Simulation summary

We ran r2SCAN+D3(BJ) on a C_N center (site 2 of 6) in InAl2N3 (Cm) (1 out of 18) and found that its computed largest gap near E_F is 0.856 eV. When the (0 1 0) face of TiVSi4 (Amm2) (5.1 Å thick film) is calculated with LDA, the vacuum work function is 4.75 eV.